Calculated properties

DFT (PBEsol) predicts that MgZnSSe [Pm, no. 6] (remark: without LO-TO splitting) has a highest-frequency Γ mode without LO–TO splitting of 354 cm-1.
HSE06 hybrid DFT gives K₂LaNb₅O₁₅ [P4/mbm, no. 127] (ε_biax = -2.4% in the (001) plane) (remark: doubtful) a directional harmonic mean hole mass ⟨1/mh*⟩⁻¹ of 2.171 mₑ.
HSE06 hybrid DFT gives Zn₇S₅SeTe [R3m, no. 160] a lattice constant a of 3.935 Å, a unit cell dimension c of 67.71 Å, a density of 4.523 g cm⁻³, a mean nearest-neighbour distance of 2.377 Å, a shortest S nearest-neighbour distance of 2.334 Å and a first-shell S bond distance (max.) of 2.388 Å.
GFN1-xTB (tight binding) gives Al₂PAs [P4/mmm, no. 123] (remark: without LO-TO splitting) a highest-frequency Γ mode without LO–TO splitting of 284 cm-1.